Calculated properties

| Crystal | Space group | System | Method | Remark | Substitutional energy [eV] |
|---|---|---|---|---|---|
| SnGe2SeTe2 | P3m1 | S substituting for Se, 1 in 4 | PET-OMAD-S (machine-learned potential) | - | 0.02 |
| Ru2PS2Br | P21 | Se substituting for Br, 1 in 4 | DFT-PBEsol | doubtful: it includes the strain energy of another functional's geometry | -0.19 |
| monoclinic Mg$_{5}$O$_{6}$Zn | C2/m, no. 12 | Al-for-Mg substitution (Al$_\text{Mg}$) (site 3 of 3), 1 out of 10 | DFT-PBEsol | - | 2.15 |
| BiSbSeTe2 | Cm | As substituting for Se (3-fold site), 1 in 6 | r2SCAN+D3(BJ) | doubtful | 1.02 |
| AlBP2 | P3m1 | Si substituting for B (site 3 of 3), 1 in 9 | DFT-PBEsol | - | 0.06 |
| monoclinic N$_{3}$NbTa$_{5}$ | Cm, no. 8 | O-for-N substitution (O$_\text{N}$) (site 2 of 2), 1 out of 9 | DFT-PBE | - | -0.29 |
| ThCr2Si2-type BaPd2As2 | I4/mmm | Pt substituting for Pd, 1 in 10 | PET-OMat-S (machine-learned potential) | - | 0.14 |
| rhombohedral ordered CdS$_{0.5}$Se$_{0.5}$ | R3m, no. 160 | Br-for-S substitution (Br$_\text{S}$), +0.5% equibiaxial strain in (0001) ∥ cubic {111}, replacing 1 in every 7 | DFT-PBEsol | - | 0.53 |
| cubic nickel ditelluride | Pa$\bar{3}$, no. 205 | Co-for-Ni substitution (Co$_\text{Ni}$), 1 out of 8 | DFT-PBEsol | doubtful | 0.08 |
| In2Ga2SSe3 | P3m1 | P substituting for S, 1 in 4 | DFT (LDA) | doubtful: it includes the strain energy of another functional's geometry | 1.40 |
| cubic ordered BaZr$_{0.5}$Ti$_{0.5}$O$_{3}$ | Fm$\bar{3}$m, no. 225 | La-for-Ba substitution (La$_\text{Ba}$), 1 out of 8 | PET-OMat-S (machine-learned potential) | - | -1.04 |
| In2Al2N3P | Cm | S substituting for N (next to 2 Al), 1 in 12 | MACE-MPA-0 (machine-learned potential) | - | 0.39 |
| rhombohedral ordered RuGe$_{0.25}$Si$_{0.75}$ | R3, no. 146 | Co-for-Ru substitution (Co$_\text{Ru}$) (next to 1 Ge, 6 Ru and 6 Si), 1 out of 16 | MACE-MPA-0 (machine-learned potential) | - | 0.27 |
| orthorhombic ordered In$_{0.75}$Ga$_{0.25}$P | Amm2, no. 38 | Al-for-Ga substitution (Al$_\text{Ga}$), 1 out of 4 | DFT-PBEsol | - | -0.40 |
| rhombohedral ordered GaP$_{0.4}$As$_{0.6}$ | R3m, no. 160 | Si-for-As substitution (Si$_\text{As}$) (site 2 of 3), 1 out of 12 | DFT-PBE | doubtful: it includes the strain energy of another functional's geometry | 1.35 |
| C15 CaPt2 | Fd-3m | Sc substituting for Ca, 1 in 8 | PET-MAD-S 1.6 (machine-learned potential) | - | 0.03 |
| rhombohedral perovskite AlBiO$_{3}$ | - | Pb-for-Bi substitution (Pb$_\text{Bi}$), 1 out of 8 | DFT (LDA) | doubtful: it includes the strain energy of another functional's geometry | 1.00 |
| trigonal Al$_{3}$As$_{3}$In$_{3}$P$_{2}$Sb | P31m, no. 157 | Zn-for-Al substitution (Zn$_\text{Al}$), 1 out of 9 | DFT-PBEsol | - | 0.87 |
| monoclinic ordered Ge$_{0.2}$Si$_{0.8}$ | C2/m, no. 12 | Ga-for-Ge substitution (Ga$_\text{Ge}$), 1 out of 6 | revTPSS | doubtful: it includes the strain energy of another functional's geometry | 0.51 |
| tetragonal Ag$_{3}$Al$_{4}$ | I4/mmm, no. 139 | Au-for-Ag substitution (Au$_\text{Ag}$) (next to 12 Ag), 1 out of 15 | DFT-r2SCAN | - | -0.23 |
| orthorhombic Co$_{6}$FeMn | Pmm2, no. 25 | Ni-for-Co substitution (Ni$_\text{Co}$) (site 5 of 6), 1 out of 24 | PET-OMat-S (machine-learned potential) | - | -0.01 |
| triclinic Bi$_{3}$SbSe$_{3}$Te$_{3}$ | P1, no. 1 | Ti-for-Bi substitution (Ti$_\text{Bi}$) (site 1 of 3), 1 out of 9 | PBE+D3(BJ) | - | -0.93 |
| trigonal MoS$_{2}$Se$_{2}$V | P3m1, no. 156 | Sb-for-Se substitution (Sb$_\text{Se}$) (next to 3 Mo), 1 out of 8 | SevenNet-l3i5 (machine-learned potential) | doubtful: it includes the strain energy of another functional's geometry | 1.21 |
| rocksalt hafnium carbide | Fm$\bar{3}$m, no. 225 | Si-for-C substitution (Si$_\text{C}$), 1 out of 27 | DFT-PBE | - | 3.06 |
| triclinic Cd$_{2}$GeO$_{8}$Sn$_{2}$ | P$\bar{1}$, no. 2 | Sb-for-Sn substitution (Sb$_\text{Sn}$), 1 out of 4 | DFT-r2SCAN | doubtful | 1.50 |
| trigonal ordered Ta$_{0.5}$Nb$_{0.5}$MoCo$_{4}$ | P3m1, no. 156 | Cr-for-Mo substitution (Cr$_\text{Mo}$) (next to 12 Co, 3 Mo and 1 Ta), 1 out of 6 | DFT-PBEsol | - | 0.60 |
| orthorhombic CGe$_{3}$Si$_{3}$Sn | Pmm2, no. 25 | Bi-for-Sn substitution (Bi$_\text{Sn}$), 1 out of 4 | DFT-r2SCAN | - | 0.75 |
| B20 ruthenium monosilicide | - | As-for-Si substitution (As$_\text{Si}$), 1 out of 16 | rev-vdW-DF2 | doubtful: it includes the strain energy of another functional's geometry | 1.45 |
| monoclinic ordered W$_{0.5}$Mo$_{0.5}$Te$_{1.25}$S$_{0.25}$Se$_{0.5}$ | Cm, no. 8 | P-for-Te substitution (P$_\text{Te}$) (site 4 of 5), 1 out of 10 | SevenNet-l3i5 (machine-learned potential) | doubtful: it includes the strain energy of another functional's geometry | -0.30 |
| rhombohedral CN$_{3}$Zr$_{6}$ | R3, no. 146 | F-for-N substitution (F$_\text{N}$) (site 1 of 3), 1 out of 9 | DFT-r2SCAN | doubtful: it includes the strain energy of another functional's geometry | -0.55 |
| Zr3Si3N8 | R3 | B substituting for Si, 1 in 6 | SevenNet-0 (machine-learned potential) | - | 0.64 |
| rhombohedral CaLa$_{2}$O$_{6}$Sn | R$\bar{3}$, no. 148 | Sb-for-Sn substitution (Sb$_\text{Sn}$), 1 out of 4 | SevenNet-l3i5 (machine-learned potential) | - | 1.34 |